First-principles data

formula	case	theory	remark	result
amorphous In-Ga-Zn oxide (In:Ga:Zn = 4:2:3)	O atom (neighbours Ga at 1.86 Å (which has 4 O), Zn at 1.99 Å (4 O), In at 2.12 Å (6 O), Zn at 2.13 Å (4 O)), defect-free, quenched sample 6, 1 eV broadening, energy scale calibrated to ZnO's measured peak	r2SCAN with half a core hole	not checked against measurements; a learned potential made the glass	peak cross-section of the O K-edge absorption (1st of 2 peaks) 1.49 Mb; peak cross-section of the O K-edge absorption (2nd of 2 peaks) 0.52 Mb
amorphous InGaZnO4 of low density (4.75 g/cm³)	O atom (neighbours Ga at 1.96 Å (which has 4 O), In at 2.19 Å (5 O), In at 2.21 Å (5 O), In at 2.25 Å (5 O); 2.71 Å from the defect) at an O vacancy (charge +2; the missing O was bonded to 2 In, 1 Ga and 1 Zn; nearest metals Ga at 2.1 Å, In at 2.2 Å, In at 2.7 Å, Zn at 2.9 Å and Ga at 3.1 Å), 1 eV broadening, energy scale calibrated to ZnO's measured peak	LAK with a full core hole on r2SCAN geometries	not checked against measurements; a learned potential made the glass; includes a lasting rearrangement of the glass	peak cross-section of the O K-edge absorption (1st of 3 peaks) 1.43 Mb; peak cross-section of the O K-edge absorption (2nd of 3 peaks) 0.81 Mb; peak cross-section of the O K-edge absorption (3rd of 3 peaks) 0.52 Mb
amorphous oxide with a metal composition of In:Ga:Zn = 2:1:3	O atom (neighbours Zn at 1.92 Å (which has 4 O), Zn at 1.95 Å (4 O), In at 2.23 Å (6 O), Zn at 2.37 Å (5 O)), defect-free, quenched sample 7, 1 eV broadening, energy scale calibrated to ZnO's measured peak	r2SCAN with half a core hole	not checked against measurements; a learned potential made the glass	peak cross-section of the O K-edge absorption (1st of 2 peaks) 1.14 Mb; peak cross-section of the O K-edge absorption (2nd of 2 peaks) 0.93 Mb
amorphous In-Ga oxide (In:Ga = 3:1)	O atom (neighbours Ga at 1.82 Å (which has 4 O), In at 2.23 Å (5 O), In at 2.24 Å (5 O)), defect-free, quenched sample 3, 1 eV broadening, energy scale calibrated to ZnO's measured peak	r2SCAN with a full core hole	not checked against measurements; a learned potential made the glass	peak cross-section of the O K-edge absorption (1st of 3 peaks) 1.02 Mb; peak cross-section of the O K-edge absorption (2nd of 3 peaks) 0.90 Mb; peak cross-section of the O K-edge absorption (3rd of 3 peaks) 0.38 Mb